1. rock-salt MgO, Na-for-Mg substitution paired with a B-for-Mg substitution, charge +1, spin 1/2, about C1 symmetry, nucleus: Mg with 6 O at 2.02 to 2.12 Å, 2.11 Å from the atom with the most spin: r2SCAN on HSE06 geometries (remark: the isotropic part lacks core polarization) isotropic HFCC of magnesium-25 4.27 MHz, axial component b of the ²⁵Mg hyperfine tensor (A∥ = A_iso + 2b) -0.66 MHz